Computed values

r2SCAN gives CaPd7Bi2 in I4/mmm an ωp of 4.00 eV, a root-mean-square Fermi velocity of 7.23 ×10⁵ m/s, a ρ0λ product of 23.5 ×10⁻¹⁶ Ω m², a smallest principal plasma frequency of 3.86 eV, a ħω_p (max) of 4.25 eV and a ρλ product along the best axis of 21.8 ×10⁻¹⁶ Ω m².
r2SCAN gives Ca4Cu5P6 in Cmcm an ωp of 2.47 eV, a root-mean-square Fermi velocity of 3.18 ×10⁵ m/s, a ρ0λ product of 28.1 ×10⁻¹⁶ Ω m², a smallest principal plasma frequency of 1.34 eV, a ħω_p (max) of 3.78 eV and a ρλ product along the best axis of 12.7 ×10⁻¹⁶ Ω m².
r2SCAN gives ordered Ba0.5Sr0.5ClF in P4mm an effective mass of conduction electrons within the a–b plane of 0.47 m0 and a conduction-band effective mass along c of 1.2 m0.
r2SCAN predicts that Mg2SnS4 in P4122 has a number of electrons in occupied 5s states per Sn atom of 1.2, a normalized first moment of the occupied Sn 5s projected density of states about the VBM of -7.64 eV, a number of electrons in occupied 5p states per Sn atom of 2.0, a number of electrons in occupied 3p states per S atom of 5.0 and a normalized first moment of the occupied S 3p projected density of states about the VBM of -1.75 eV.
r2SCAN gives La6Ir4Pd in I-42m a g(EF) of 0.57 per eV per atom.
r2SCAN gives LaMg2Ag3 in P4/mmm a L* of 87, a colour parameter a* of -2, a color parameter b* of 3 and a CIELAB chroma C* of 3.
HSE06 predicts that EuCoTeO6 in P-31c has a largest unsigned sphere-projected magnetic moment among europium sites of 5.91 μ_B.
r2SCAN predicts that NaLi6IrO6 in C2/m has a cohesive energy including spin-orbit coupling of 4.16 eV atom⁻¹.
r2SCAN predicts that Sr2NiSn3 in Fmmm has an average interband ε₂ between 800 and 2500 nm of 18.
r2SCAN gives FeNiIr2 in I4/mmm a real permittivity ε′ at 633 nm of -18 and an imaginary part of the relative permittivity at 633 nm of 41.
r2SCAN predicts that Y3AgSnS7 in P63 has an Ag-site Vzz of 9.08 ×10²¹ V/m², an electric field gradient asymmetry η at the silver nucleus of 0.00, an Y-site Vzz of -4.83 ×10²¹ V/m², an electric field gradient asymmetry η at the yttrium nucleus of 0.30, a Sn-site Vzz of -3.65 ×10²¹ V/m² and an electric field gradient asymmetry η at the tin nucleus of 0.00.
r2SCAN gives BaSrDyNbO6 in P-1 an effective mass of electrons at an angle of 3° to [110] of 0.60 m0, an electron effective mass in a direction tilted 2 degrees from the c axis of 0.77 m0 and a me* along [1−10] of 3.6 m0.